DFT results

We ran MACE-MPA-0 (machine-learned potential) on Ba2FeAg (space group R3m) and found that its E_f is 0.2 eV per atom. When Ti3VCN3 (space group Pmm2) is calculated with GGA-PBEsol, the E_f is -1.5 eV per atom. When MgCdHgTe₃ (space group Cm, #8) is calculated with r²SCAN, the E_f is -0.6 eV per atom. When PdPt₂Pb₂ (space group R3̄m, #166) is calculated with TPSS (remark: doubtful: it includes the strain energy of another functional's geometry), the E_f is -0.1 eV per atom. We ran optPBE-vdW on BSe (boron monoselenide) (space group P3̄m1, #164) and found that its E_f is -0.2 eV per atom. We ran GGA-PBEsol on ZnCN₂ (zinc carbodiimide) (space group R3̄m, #166) and found that its E_f is 0.0 eV per atom. We ran r2SCAN+SOC on GaAl₃P₃Sb (space group Amm2, #38) and found that its E_f is -0.5 eV per atom. When Mg3N2 (space group R-3c) is calculated with LDA (remark: doubtful: it includes the strain energy of another functional's geometry), the E_f is -1.0 eV per atom. Measurements on Mg3N2 (Ia-3) find a formation enthalpy of -463.2 kJ/mol (298 K). We ran RPA@r2SCAN on SnHgS2 (space group P-3m1) and found that its E_f is -0.4 eV per atom. We ran PET-OMat-S (machine-learned potential) on Ta₂AlCo₅ (space group C222, #21) and found that its E_f is -0.2 eV per atom. We ran HSE on V₈Pd (space group I4/mmm, #139) and found that its E_f is -0.1 eV per atom. When PbSiC₃ (space group R3̄m, #166) is calculated with rVV10, the E_f is 1.0 eV per atom. We ran MACE-MPA-0 (machine-learned potential) on PtZn₂Cu₄ (space group I4/mmm, #139) and found that its E_f is -0.1 eV per atom. We ran r2SCAN+D3(BJ)-ATM on Ta3S2 (space group I4/mmm) and found that its E_f is -0.8 eV per atom. When InAl₆N₇ (space group R3m, #160) is calculated with PET-OMat-S+D3(BJ) (machine-learned potential), the E_f is -1.3 eV per atom. We ran r2SCAN+D3(BJ)-ATM on Ga₃ScO₆ (space group R3̄, #148) and found that its E_f is -2.4 eV per atom. When Ti₃MoRu₂ (space group P4/mmm, #123) is calculated with WC (remark: doubtful: it includes the strain energy of another functional's geometry), the E_f is -0.5 eV per atom. We ran MACE-MPA-0 (machine-learned potential) on Hf₃CO₂ (space group Immm, #71) and found that its E_f is -2.0 eV per atom. We ran GGA-PBEsol on Rb₂NaTcO₄ (space group I4̄, #82) and found that its E_f is -1.6 eV per atom. When SnZn₃SSe₃ (space group Pmm2, #25) is calculated with GGA-PBEsol, the E_f is -0.5 eV per atom. When MoFe₂AlN (space group P4/mmm, #123) is calculated with LDA (remark: doubtful: it includes the strain energy of another functional's geometry), the E_f is -0.5 eV per atom. We ran optB88-vdW on HfAlSi (space group P-62m) (remark: doubtful: it includes the strain energy of another functional's geometry) and found that its E_f is -0.4 eV per atom. We ran HSE on CsTlCu2BrCl3 (space group P1) (remark: doubtful: it relaxed to a cell whose proportions differ from the given one's by over 8%) and found that its E_f is -1.1 eV per atom. When CaGaAsO (space group P63mc) is calculated with GGA-PBEsol, the E_f is -1.6 eV per atom. When Ti₃MoIr₂ (space group Cmmm, #65) is calculated with HSE, the E_f is -0.9 eV per atom. We ran r²SCAN on AuCu₄ (space group I4/m, #87) and found that its E_f is 0.0 eV per atom. We ran SevenNet-0+D3(BJ) (machine-learned potential) on CsO4Br (space group I41/amd) and found that its E_f is -0.6 eV per atom. We ran r²SCAN on ordered TiSe₀.₅S₀.₅ (space group Imma, #74) and found that its E_f is -1.4 eV per atom. When BaAs₂O₄ (space group R3̄m, #166) is calculated with SevenNet-0+D3(BJ) (machine-learned potential), the E_f is -1.6 eV per atom. We ran GGA-PBEsol on Li₂SnGeTe₄ (space group Fmm2, #42) (remark: doubtful: it relaxed to a cell whose proportions differ from the given one's by over 8%) and found that its E_f is -0.4 eV per atom. We ran TM on KSnSb (space group P3m1) and found that its E_f is -0.4 eV per atom. When TiNiSb (space group P4/nmm) is calculated with r²SCAN, the E_f is -0.5 eV per atom.